At the r2SCAN with HSE06 band edges level, TiPt8 on AlSb(110) (remark: this method failed its lab check) shows a φ_Bn of 1.06 eV and a φ_Bp of 0.51 eV. At the r2SCAN with HSE06 band edges level, ZrC on β-Ga2O3(010) (remark: this method failed its lab check) shows a φ_Bn of 0.23 eV and a φ_Bp of 3.96 eV. According to r2SCAN+rVV10 with HSE06 band edges, the diamond-structured C(111)/Rh(001) interface has a φ_Bn of 4.02 eV. At the r2SCAN with HSE06 band edges level, HfGe2 on O-terminated diamond(100) (remark: this method failed its lab check) shows a φ_Bn of 2.88 eV and a φ_Bp of 2.42 eV. According to r2SCAN with HSE06 band edges, RuGa on β-Ga2O3(100) (remark: this method failed its lab check) has a φ_Bn of 0.01 eV and a φ_Bp of 4.17 eV. According to r2SCAN with HSE06 band edges, Ti5Si3 on Ga2AsP(001) (remark: this method failed a lab check: a barrier's change between two contacts on one III–V crystal; this method failed a lab check: a barrier's change between two nitrides or other such compounds on Si or Ge) has a φ_Bn of 0.96 eV and a φ_Bp of 0.85 eV. At the r2SCAN with HSE06 band edges level, ScSi on Si(111), with segregated As (remark: this method failed its lab check) shows a φ_Bn of 0.38 eV and a φ_Bp of 0.74 eV. At the r2SCAN with hybrid band edges level, an a-Ti0.9Be0.1O1.9/GaN gate stack (remark: a learned potential made the glass; this method failed a lab check: barrier for electrons) shows a ΔE_c (barrier for electrons) of 0.624 eV. According to r²SCAN, B substituting for Si at the Ag(111)/Si(111) interface (1.95×10¹⁴/cm²) (remark: a nearly equal site gives another shift; an idealized interface; this method failed its lab check) has an electron Schottky barrier height of 0.56 eV and a barrier height for hole injection from the contact of 0.22 eV. According to r2SCAN with HSE06 band edges, TaIr3 on GaN(10-10) (remark: this method failed its lab check) has a φ_Bn of 0.92 eV and a φ_Bp of 2.23 eV. According to r2SCAN with HSE06 band edges, CaAu5 on AlN(0001) (remark: this method failed its lab check) has a φ_Bn of 2.43 eV and a φ_Bp of 3.18 eV. According to r2SCAN with HSE06 band edges, PdCu on Si(111) (remark: this method failed its lab check) has a φ_Bn of 0.56 eV and a φ_Bp of 0.56 eV.